Calculated properties

compound & symmetry & system & theory & remark & result \\
\hline
MgZnO2 & Pmc21, orthorhombic & K_i defect, ordered alloy & DD-RSH-CAM & - & nearest-neighbour K–O distance, charge state +1 2.27 Å \\
cubic SrTiO$_{3}$ & Pm-3m & K-for-Ti substitution & DD-RSH-CAM & this charge state isn't settled & nearest-neighbour K–O distance, charge state -1 2.31 Å; K off-site displacement, q = -1 0.64 Å; nearest-neighbour K–O distance, charge state -3 2.26 Å; K off-site displacement, q = -3 0.01 Å \\
HfSiO4 & I41/amd, tetragonal & K_Hf defect & DD-RSH-CAM & this charge state isn't settled & nearest-neighbour K–O distance, charge state -3 2.33 Å; K off-site displacement, q = -3 0.00 Å \\